Crystal & Space group & Functional & Bulk elastic modulus [GPa] \\
\hline
AlInZnSeS₃ & P1 & PET-OMAD-S (machine-learned potential) & 40 \\
Au₂SrBa₄O₈ & I4/mmm & DFT (PBEsol) & 89 \\
Al₂Mg₂S₃Te₂ & P3̄m1 & MACE-MPA-0+D3(BJ) (machine-learned potential) & 40 \\
TiMo5Si4 & P4/mmm & DFT (PBEsol) & 213 \\